Calculated properties

Task: estimate the Boltzmann equation in r2SCAN+rVV10 result for ordered AlSb0.5P0.5 [I-42d, No. 122].
Answer: proportion of κ_L due to wave-like phonon tunnelling at 300 K (Boltzmann equation, r2SCAN) 0.45 %, maximum-to-minimum directional phonon thermal conductivity ratio at 300 K from vdW-corrected r²SCAN 1.08, lattice thermal conductivity along the least conductive direction at 300 K (dispersion-corrected r2SCAN) 30.23 W/m-K, mean fractional phonon linewidth ⟨Γ/ω⟩ at T = 300 K from vdW-corrected r²SCAN 0.4 % and average lattice thermal conductivity at 300 K from the Boltzmann transport equation with r2SCAN 31.93 W/m-K

Q: What does Boltzmann equation in r2SCAN give for CaCdO2 [R-3m]?
A: The proportion of κ_L due to wave-like phonon tunnelling at 300 K (Boltzmann equation, r2SCAN) is 3.00 %, the max/min LTC anisotropy at 300 K (DFT-r2SCAN + BTE) is 1.42, the lowest principal lattice thermal conductivity at 300 K from the phonon Boltzmann equation with r2SCAN force constants is 6.75 W/m-K, the mean relative spectral width of the phonon modes at 300 K from Boltzmann transport theory at the r²SCAN level is 2.70 % and the lattice thermal conductivity (κ_xx + κ_yy + κ_zz)/3 at 300 K in r2SCAN is 8.6 W/m-K.

Q: What does Boltzmann equation in r2SCAN give for Zr3Al3N [Fd-3m, No. 227]?
A: The proportion of κ_L due to wave-like phonon tunnelling at 300 K (Boltzmann equation, r2SCAN) is 3.00 % and the mode-averaged phonon linewidth normalized by frequency at 300 K with the r2SCAN meta-GGA is 0.5 %.

Q: What does Boltzmann equation in r2SCAN+rVV10 give for Ca2ZnSe3 [Cc, No. 9]?
A: The proportion of κ_L due to wave-like phonon tunnelling at 300 K (Boltzmann equation, r2SCAN) is 10.91 %, the max/min LTC anisotropy at 300 K (DFT-r2SCAN + BTE) is 1.41, the lattice thermal conductivity along the least conductive direction at 300 K (dispersion-corrected r2SCAN) is 1.50 W/m-K, the mean relative spectral width of the phonon modes at 300 K from Boltzmann transport theory at the r²SCAN level is 1.96 % and the average lattice thermal conductivity at 300 K from the Boltzmann transport equation with r2SCAN is 1.80 W/m-K.

Task: estimate the Boltzmann equation in r2SCAN+rVV10 result for CdZn2Se3 [Cc, No. 9].
Answer: proportion of κ_L due to wave-like phonon tunnelling at 300 K (Boltzmann equation, r2SCAN) 2.67 %, max/min LTC anisotropy at 300 K (DFT-r2SCAN + BTE) 1.13, lowest principal lattice thermal conductivity at 300 K from the phonon Boltzmann equation with r2SCAN force constants 5.58 W/m-K, mean relative spectral width of the phonon modes at 300 K from Boltzmann transport theory at the r²SCAN level 1.65 % and average lattice thermal conductivity at 300 K from the Boltzmann transport equation with r2SCAN 5.91 W/m-K

Task: estimate the Boltzmann equation in r2SCAN result for barium zincate [P3121, No. 152].
Answer: proportion of κ_L due to wave-like phonon tunnelling at 300 K (Boltzmann equation, r2SCAN) 9.33 %, max/min LTC anisotropy at 300 K (DFT-r2SCAN + BTE) 1.15, lowest principal lattice thermal conductivity at 300 K from the phonon Boltzmann equation with r2SCAN force constants 2.74 W/m-K, mean relative spectral width of the phonon modes at 300 K from Boltzmann transport theory at the r²SCAN level 3.16 % and average lattice thermal conductivity at 300 K from the Boltzmann transport equation with r2SCAN 2.88 W/m-K

Task: estimate the Boltzmann equation in r2SCAN result for CsUNbO6 [P21/c].
Answer: proportion of κ_L due to wave-like phonon tunnelling at 300 K (Boltzmann equation, r2SCAN) 34.00 %, max/min LTC anisotropy at 300 K (DFT-r2SCAN + BTE) 2.80, lowest principal lattice thermal conductivity at 300 K from the phonon Boltzmann equation with r2SCAN force constants 0.37 W/m-K, mean relative spectral width of the phonon modes at 300 K from Boltzmann transport theory at the r²SCAN level 3.90 % and lattice thermal conductivity (κ_xx + κ_yy + κ_zz)/3 at 300 K in r2SCAN 0.78 W/m-K

Task: estimate the Boltzmann equation in r2SCAN result for KSmO2 [R-3m].
Answer: proportion of κ_L due to wave-like phonon tunnelling at 300 K (Boltzmann equation, r2SCAN) 2.00 %, max/min LTC anisotropy at 300 K (DFT-r2SCAN + BTE) 2.67, lattice thermal conductivity along the least conductive direction at 300 K (r2SCAN) 3.49 W/m-K, mean relative spectral width of the phonon modes at 300 K from Boltzmann transport theory at the r²SCAN level 2.30 % and average lattice thermal conductivity at 300 K from the Boltzmann transport equation with r2SCAN 7.36 W/m-K

Task: estimate the Boltzmann equation in r2SCAN result for ordered Hf0.75Zr0.25O2 [I-42m, No. 121].
Answer: proportion of κ_L due to wave-like phonon tunnelling at 300 K (Boltzmann equation, r2SCAN) 25.87 %, max/min LTC anisotropy at 300 K (DFT-r2SCAN + BTE) 1.14, lowest principal lattice thermal conductivity at 300 K from the phonon Boltzmann equation with r2SCAN force constants 2.89 W/m-K, mean relative spectral width of the phonon modes at 300 K from Boltzmann transport theory at the r²SCAN level 7.54 %, average lattice thermal conductivity at 300 K from the Boltzmann transport equation with r2SCAN 3.15 W/m-K and r²SCAN κ_l,avg at T = 300 K and grain size d = 20 nm 2.83 W/m-K

Q: What does Boltzmann equation in r2SCAN give for Cu2ZnSnS4 [I-4]?
A: The proportion of κ_L due to wave-like phonon tunnelling at 300 K (Boltzmann equation, r2SCAN) is 1.45 %, the max/min LTC anisotropy at 300 K (DFT-r2SCAN + BTE) is 1.03, the lowest principal lattice thermal conductivity at 300 K from the phonon Boltzmann equation with r2SCAN force constants is 9.29 W/m-K, the mean relative spectral width of the phonon modes at 300 K from Boltzmann transport theory at the r²SCAN level is 2.09 % and the lattice thermal conductivity (κ_xx + κ_yy + κ_zz)/3 at 300 K in r2SCAN is 9.38 W/m-K.
Experimentally, it has a thermal conductivity of 4.72 W/(m K) (300 K).

Task: estimate the Boltzmann equation in r2SCAN result for TmCuMo2O8 [C2/c].
Answer: proportion of κ_L due to wave-like phonon tunnelling at 300 K (Boltzmann equation, r2SCAN) 17.69 %, max/min LTC anisotropy at 300 K (DFT-r2SCAN + BTE) 2.13, lowest principal lattice thermal conductivity at 300 K from the phonon Boltzmann equation with r2SCAN force constants 1.65 W/m-K, mean relative spectral width of the phonon modes at 300 K from Boltzmann transport theory at the r²SCAN level 2.95 % and lattice thermal conductivity (κ_xx + κ_yy + κ_zz)/3 at 300 K in r2SCAN 2.5 W/m-K

Task: estimate the Boltzmann equation in r2SCAN result for KGaSb4 [Pnma].
Answer: proportion of κ_L due to wave-like phonon tunnelling at 300 K (Boltzmann equation, r2SCAN) 5.31 %, max/min LTC anisotropy at 300 K (DFT-r2SCAN + BTE) 4.62, lowest principal lattice thermal conductivity at 300 K from the phonon Boltzmann equation with r2SCAN force constants 0.64 W/m-K, mean relative spectral width of the phonon modes at 300 K from Boltzmann transport theory at the r²SCAN level 1.65 % and average lattice thermal conductivity at 300 K from the Boltzmann transport equation with r2SCAN 1.42 W/m-K

Q: What does Boltzmann equation in r2SCAN+rVV10 give for beta-InSe [P63/mmc]?
A: The proportion of κ_L due to wave-like phonon tunnelling at 300 K (Boltzmann equation, r2SCAN) is 0.43 %, the max/min LTC anisotropy at 300 K (DFT-r2SCAN + BTE) is 7.51, the lowest principal lattice thermal conductivity at 300 K from the phonon Boltzmann equation with r2SCAN force constants is 1.61 W/m-K, the mean relative spectral width of the phonon modes at 300 K from Boltzmann transport theory at the r²SCAN level is 0.90 % and the average lattice thermal conductivity at 300 K from the Boltzmann transport equation with r2SCAN is 8.58 W/m-K.
In experiments on InSe (γ, R3m), the thermal conductivity is 0.76 W/(m K) (along c).

Q: What does Boltzmann equation in r2SCAN give for lanthanum zirconate [Fd-3m, No. 227]?
A: The proportion of κ_L due to wave-like phonon tunnelling at 300 K (Boltzmann equation, r2SCAN) is 24.00 %, the max/min LTC anisotropy at 300 K (DFT-r2SCAN + BTE) is 1.00, the lowest principal lattice thermal conductivity at 300 K from the phonon Boltzmann equation with r2SCAN force constants is 2.35 W/m-K, the mode-averaged phonon linewidth normalized by frequency at 300 K with the r2SCAN meta-GGA is 4.5 % and the average lattice thermal conductivity at 300 K from the Boltzmann transport equation with r2SCAN is 2.35 W/m-K.
As measured, it has a thermal conductivity of 1.5 W/(m K).

Q: What does Boltzmann equation in r2SCAN give for BiTiNbO6 [P1, No. 1]?
A: The proportion of κ_L due to wave-like phonon tunnelling at 300 K (Boltzmann equation, r2SCAN) is 26.48 %, the max/min LTC anisotropy at 300 K (DFT-r2SCAN + BTE) is 1.82, the lowest principal lattice thermal conductivity at 300 K from the phonon Boltzmann equation with r2SCAN force constants is 1.77 W/m-K, the mean relative spectral width of the phonon modes at 300 K from Boltzmann transport theory at the r²SCAN level is 3.69 % and the lattice thermal conductivity (κ_xx + κ_yy + κ_zz)/3 at 300 K in r2SCAN is 2.39 W/m-K.

Q: What does Boltzmann equation in r2SCAN give for Cu2AlBS4 [I-4, No. 82]?
A: The proportion of κ_L due to wave-like phonon tunnelling at 300 K (Boltzmann equation, r2SCAN) is 2.02 %, the max/min LTC anisotropy at 300 K (DFT-r2SCAN + BTE) is 1.19, the lowest principal lattice thermal conductivity at 300 K from the phonon Boltzmann equation with r2SCAN force constants is 6.73 W/m-K, the mean relative spectral width of the phonon modes at 300 K from Boltzmann transport theory at the r²SCAN level is 2.00 % and the lattice thermal conductivity (κ_xx + κ_yy + κ_zz)/3 at 300 K in r2SCAN is 7.2 W/m-K.

Task: estimate the Boltzmann equation in r2SCAN result for antifluorite magnesium germanide [Fm-3m, No. 225].
Answer: proportion of κ_L due to wave-like phonon tunnelling at 300 K (Boltzmann equation, r2SCAN) 2.00 %, max/min LTC anisotropy at 300 K (DFT-r2SCAN + BTE) 1.00, lattice thermal conductivity along the least conductive direction at 300 K (r2SCAN) 10.12 W/m-K, mean relative spectral width of the phonon modes at 300 K from Boltzmann transport theory at the r²SCAN level 1.10 % and average lattice thermal conductivity at 300 K from the Boltzmann transport equation with r2SCAN 10.12 W/m-K
When it is measured, the thermal conductivity is 13 W/(m K) (298 K, undoped).

Task: estimate the Boltzmann equation in r2SCAN+rVV10 result for ordered MgTe0.75Se0.25 [P-4m2, No. 115].
Answer: proportion of κ_L due to wave-like phonon tunnelling at 300 K (Boltzmann equation, r2SCAN) 0.70 %, max/min LTC anisotropy at 300 K (DFT-r2SCAN + BTE) 1.26, lowest principal lattice thermal conductivity at 300 K from the phonon Boltzmann equation with r2SCAN force constants 8.45 W/m-K, mean relative spectral width of the phonon modes at 300 K from Boltzmann transport theory at the r²SCAN level 0.78 %, average lattice thermal conductivity at 300 K from the Boltzmann transport equation with r2SCAN 9.93 W/m-K and average κ_lat (r2SCAN+vdW, 300 K, grain size 20 nm) 2.36 W/m-K

Task: estimate the Boltzmann equation in r2SCAN result for ZnSc2S4 [Fd-3m, No. 227].
Answer: proportion of κ_L due to wave-like phonon tunnelling at 300 K (Boltzmann equation, r2SCAN) 3.77 %, max/min LTC anisotropy at 300 K (DFT-r2SCAN + BTE) 1.00, lowest principal lattice thermal conductivity at 300 K from the phonon Boltzmann equation with r2SCAN force constants 8.98 W/m-K, mean relative spectral width of the phonon modes at 300 K from Boltzmann transport theory at the r²SCAN level 1.53 %, average lattice thermal conductivity at 300 K from the Boltzmann transport equation with r2SCAN 8.98 W/m-K and r²SCAN κ_l,avg at T = 300 K and grain size d = 20 nm 2.36 W/m-K

Task: estimate the Boltzmann equation in r2SCAN result for Sc4C3 [I-43d].
Answer: proportion of κ_L due to wave-like phonon tunnelling at 300 K (Boltzmann equation, r2SCAN) 7.00 %, max/min LTC anisotropy at 300 K (DFT-r2SCAN + BTE) 1.00, lowest principal lattice thermal conductivity at 300 K from the phonon Boltzmann equation with r2SCAN force constants 10.55 W/m-K, mode-averaged phonon linewidth normalized by frequency at 300 K with the r2SCAN meta-GGA 1.0 % and lattice thermal conductivity (κ_xx + κ_yy + κ_zz)/3 at 300 K in r2SCAN 10.55 W/m-K

Task: estimate the Boltzmann equation in r2SCAN result for Ca2NdTaO6 [Pc, No. 7].
Answer: proportion of κ_L due to wave-like phonon tunnelling at 300 K (Boltzmann equation, r2SCAN) 31.54 %, max/min LTC anisotropy at 300 K (DFT-r2SCAN + BTE) 1.10, lowest principal lattice thermal conductivity at 300 K from the phonon Boltzmann equation with r2SCAN force constants 1.71 W/m-K, mean relative spectral width of the phonon modes at 300 K from Boltzmann transport theory at the r²SCAN level 4.52 % and lattice thermal conductivity (κ_xx + κ_yy + κ_zz)/3 at 300 K in r2SCAN 1.79 W/m-K

Q: What does Boltzmann equation in r2SCAN give for La2ThS5 [Pnma, No. 62]?
A: The proportion of κ_L due to wave-like phonon tunnelling at 300 K (Boltzmann equation, r2SCAN) is 10.45 %, the max/min LTC anisotropy at 300 K (DFT-r2SCAN + BTE) is 1.31, the lowest principal lattice thermal conductivity at 300 K from the phonon Boltzmann equation with r2SCAN force constants is 2.10 W/m-K, the mean relative spectral width of the phonon modes at 300 K from Boltzmann transport theory at the r²SCAN level is 2.15 % and the lattice thermal conductivity (κ_xx + κ_yy + κ_zz)/3 at 300 K in r2SCAN is 2.41 W/m-K.

Task: estimate the Boltzmann equation in r2SCAN+rVV10 result for ordered ZnSe0.25S0.75 [Pmn21, No. 31].
Answer: proportion of κ_L due to wave-like phonon tunnelling at 300 K (Boltzmann equation, r2SCAN) 0.89 %, max/min LTC anisotropy at 300 K (DFT-r2SCAN + BTE) 1.04, lowest principal lattice thermal conductivity at 300 K from the phonon Boltzmann equation with r2SCAN force constants 19.81 W/m-K, mean relative spectral width of the phonon modes at 300 K from Boltzmann transport theory at the r²SCAN level 1.43 % and average lattice thermal conductivity at 300 K from the Boltzmann transport equation with r2SCAN 20.18 W/m-K

Q: What does Boltzmann equation in r2SCAN give for Mg3SnO [Pm-3m, No. 221]?
A: The proportion of κ_L due to wave-like phonon tunnelling at 300 K (Boltzmann equation, r2SCAN) is 9.42 % and the mode-averaged phonon linewidth normalized by frequency at 300 K with the r2SCAN meta-GGA is 3.6 %.